DFT results

DFT-PBE gives YF3(10-10) (P-3m1, no. 164) (10.2 Å thick layer) an electron affinity (EA) of 1.68 eV.
DFT-PBE gives AlGa4Sb5(11-20) (R3m, no. 160) (6.6 Å thick layer) an electron affinity (EA) of 4.53 eV.
PBE+D3(BJ) gives a sheet of CuGaBr4 (P2/m) (3 layers) an electron affinity (EA) of 4.87 eV.
PBE+D3(BJ) gives a 2D slab of GaSBr (Pmmn, no. 59) (2L) an electron affinity (EA) of 4.93 eV.